| Crystal | Space group | Theory | Result |
|---|---|---|---|
| CsAlSi16 | Fd-3m | r2SCAN | volume 22.5 Å³ per atom |
| RuB | P-6m2 | r²SCAN, harmonic | lowest optical phonon at Γ (negative if imaginary) by r2SCAN 533 cm⁻¹; highest phonon at Γ without the LO shift by r2SCAN 544 cm⁻¹; lowest phonon among the waves that double the cell (negative if imaginary) by r2SCAN 167 cm⁻¹; most imaginary phonon (negative, or 0 if there is none) by r2SCAN 0 cm⁻¹; top of the phonon spectrum by r2SCAN 718 cm⁻¹; mean phonon frequency by r2SCAN 390 cm⁻¹ |